Computed values

transition-state theory on rev-vdW-DF2//r2SCAN+rVV10 run on bare (110) face of tungsten, reaction Hf(NEtMe)4 → C12H31HfN4* + H* (by C-H scission; Hf(NEtMe)4 = tetrakis(ethylmethylamido)hafnium) at a full inhibitor layer of aniline (bound by aniline → C6H6N* + ½ H2; 2.7 per nm²), less one molecule per cell,, 1.48 nm² cell, gas at 10 Pa (remark: not checked against measurements; an unconfirmed saddle; with estimated vibrations) finished: Arrhenius activation energy of the reaction from the adsorbed state (250 °C) = 0.35 eV, log10 of the rate constant of the reaction from the adsorbed state in s⁻¹ (250 °C) = 6.1, log10 of the reverse rate constant in s⁻¹ (250 °C) = 4.1, log10 of the reaction probability per collision (250 °C) = -5.3
rev-vdW-DF2//r2SCAN+rVV10 run on pristine TiN(100), reaction InMe3 → InMe2* + Me* (InMe3 = trimethylindium) at a full inhibitor layer of butanethiol (bound by BuSH → C4H9S* + ½ H2; 5.6 per nm²), less one molecule per cell,, 1.78 nm² cell (remark: not checked against measurements; other bonds change too; the inhibitors move aside, over an unknown barrier; the reference layer relaxed to a lower form) finished: reaction energy (from the separated reactants to the adsorbed products) = 0.38 eV
transition-state theory on rev-vdW-DF2//r2SCAN+rVV10 run on amorphous SiO2 with 4.1 OH per nm², reaction O-H* + Ir(MeCp)(chd) → O-Ir(chd)* + MeCpH (Ir(MeCp)(chd) = (1,3-cyclohexadiene)(methylcyclopentadienyl)iridium) at a full inhibitor layer of (dimethylamino)trimethylsilane (bound by SiMe3(NMe2) + H* → SiC3H9* + C2H7N; 2.8 per nm²), less one molecule per cell,, 1.45 nm² cell, gas at 10 Pa (remark: not checked against measurements; one patch of a glass that a learned potential made; the slab has a lower form; with estimated vibrations) finished: Arrhenius activation energy of the reaction from the adsorbed state (250 °C) = 1.84 eV, log10 of the rate constant of the reaction from the adsorbed state in s⁻¹ (250 °C) = -4.2, log10 of the reverse rate constant in s⁻¹ (250 °C) = 8.3, log10 of the reaction probability per collision (250 °C) = -17.6
transition-state theory on optB88-vdW//r2SCAN+rVV10 run on Ru(0001) surface with a full monolayer of hydrogen adsorbed at fcc sites, reaction Ru(tmm)(CO)3 → C7H5O3Ru* + H* (by C-H scission; Ru(tmm)(CO)3 = tricarbonyl(trimethylenemethane)ruthenium), 1.01 nm² cell, gas at 10 Pa (remark: r2SCAN+rVV10 missed its lab check on sticking probabilities; another reaction may be faster; assumes that the H is carried off; with estimated vibrations) finished: log10 of the net rate per site in s⁻¹, ignoring competing reactions (150 °C) = -19.1, log10 of the net rate per site in s⁻¹, ignoring competing reactions (250 °C) = -15.6, log10 of the net rate per site in s⁻¹, ignoring competing reactions (350 °C) = -13.3, log10 of the net rate per site in s⁻¹, ignoring competing reactions (450 °C) = -11.5
transition-state theory on optB88-vdW//r2SCAN+rVV10 run on amorphous HfO2 surface bearing 6.7 OH groups per nm², reaction [C4H9S]* + Y(MeCp)3 → MeCp* + [C4H9S]Y(MeCp)2 (Y(MeCp)3 = tris(methylcyclopentadienyl)yttrium) at a full inhibitor layer of butanethiol (bound by BuSH + OH* → C4H9S* + H2O; 3.3 per nm²), 1.19 nm² cell, gas at 10 Pa (remark: not checked against measurements; from a constrained structure, not a true saddle; one patch of a glass that a learned potential made; with estimated vibrations) finished: log10 of the reaction probability per collision (250 °C) = -10.2
transition-state theory on r2SCAN+rVV10 run on bare (111) face of copper, reaction CCTBA → Co2(CO)5(C6H10)* + CO* (CCTBA = dicobalt hexacarbonyl tert-butylacetylene) at a full inhibitor layer of aniline (bound by aniline → C6H6N* + ½ H2; 5.4 per nm²), 1.48 nm² cell, gas at 10 Pa (remark: not checked against measurements; a product has no bond to the surface, and might desorb; a structure isn't fully relaxed; a surface atom is drawn up, over an unknown barrier; from a constrained structure, not a true saddle; its electronic state is in doubt; the product can fall back, so it assumes a further step that takes 1 s; with estimated vibrations) finished: log10 of the net rate per site in s⁻¹, ignoring competing reactions (150 °C) = -30.2, log10 of the net rate per site in s⁻¹, ignoring competing reactions (250 °C) = -27.0, log10 of the net rate per site in s⁻¹, ignoring competing reactions (350 °C) = -24.8